First-principles data

We ran DD-RSH-CAM on Ir on Mg's site in MgZn7Se8 (F-43m) (an ordered alloy) and found that its PL band width W(300 K) for electron capture by the +1 state is 0.35 eV.
We ran HSE06 hybrid DFT on N substituting for O in hafnon (hafnium(IV) silicate) (remark: not checked against measurements) and found that its PL band width W(300 K) for electron capture by the 0 state is 0.78 eV.
When Ce substituting for B in Al$_7$BN$_8$ (Cm) (an ordered alloy) is calculated with DD-RSH-CAM (remark: not checked against measurements), the PL band width W(300 K) for electron capture by the +1 state is 0.69 eV.
We ran HSE06 hybrid DFT on Ir on Zn's site in zinc-blende ZnS (F-43m) and found that its PL band width W(300 K) for electron capture by the +1 state is 0.36 eV.